First-principles data

Formula; Space group; System; experimental value; Theory; Remark; Formation energy [eV per atom]
Cu2 Pd1; P-3m1, trigonal; -; -; GGA-PBEsol; -; -0.05
Nb2 W3; I4/mmm, tetragonal; -; -; PET-OMAD-S (machine-learned potential); -; -0.02
YPt5; P6/mmm; -; -; r²SCAN; doubtful: it includes the strain energy of another functional's geometry; -0.73
Ni2AgTe4; Fd-3m; -; -; GGA-PBE; doubtful: it includes the strain energy of another functional's geometry; 0.03
Al2 Lu1 O6 Sc1; I-42m, tetragonal; -; -; GGA-PBE; doubtful: it includes the strain energy of another functional's geometry; -3.15
Mo2 Ni1 Pt1; Pmmm, orthorhombic; -; -; vdW-DF-cx; -; -0.15
germanium monosulfide (GeS); Fm-3m, cubic; -; GeS (Pnma): formation enthalpy = -69 kJ/mol, or -0.358 eV/atom (298 K); optB88-vdW; doubtful: it includes the strain energy of another functional's geometry; -0.38
lithium nitrate (LiNO3); R3m, rhombohedral; -; LiNO3 (R-3c): formation enthalpy = -483.1 kJ/mol (298 K); MACE-MPA-0 (machine-learned potential); -; -1.04
Li3 Ni2 O6 Sb1; C2/m, monoclinic; ordered C2/m structure with 56% unlike-atom pairs; -; SCAN; doubtful: it includes the strain energy of another functional's geometry; -1.82
O5 Ti1 W1; Amm2, orthorhombic; -; -; GGA-PBE; doubtful: it includes the strain energy of another functional's geometry; -2.44
Bi1 Cu6 In1; Pmm2, orthorhombic; -; -; PET-OMat-S (machine-learned potential); -; 0.10
Bi1 Sb1 Se3; C2/m, monoclinic; -; -; GGA-PBEsol; doubtful: it includes the strain energy of another functional's geometry; -0.27
Bi1 Sb3 Se2 Te4; R3m, rhombohedral; -; -; PET-OMat-S+D3(BJ) (machine-learned potential); -; -0.18
In1 O6 Sr2 V1; Fm-3m, cubic; -; -; TPSS; doubtful: it includes the strain energy of another functional's geometry; -2.46
ScGe2InTe5; P3m1; -; -; rev-vdW-DF2; -; -0.44
Dy2PrFe6Ni3; R-3m; -; -; GGA-PBE; -; -0.11
ordered InP0.375As0.625; Amm2, orthorhombic; -; -; DFT-LDA; -; -0.21
Ga3 Hf1 Ni12; P4/mmm, tetragonal; -; -; GGA-PBE; -; -0.35
aluminum thiophosphate (AlPS4); I222, orthorhombic; -; -; DFT-LDA; doubtful: it includes the strain energy of another functional's geometry; -0.65
Bi1 O6 Pb2 Ta1; Amm2, orthorhombic; -; -; MACE-MPA-0 (machine-learned potential); -; -1.86
AuYTe2; P3m1; -; -; PET-OMat-S (machine-learned potential); doubtful: it relaxed to a cell whose proportions differ from the given one's by over 8%; -0.81
Al1 Pt1 Ti1 W1; P4mm, tetragonal; -; -; GGA-PBEsol; -; -0.45
EuNi3Al9; R32; -; -; PBE+U; -; -0.44
α-quartz silica; P3221, trigonal; -; formation enthalpy = -910.86 kJ/mol (trigonal, 298 K); GGA-PBE; -; -2.69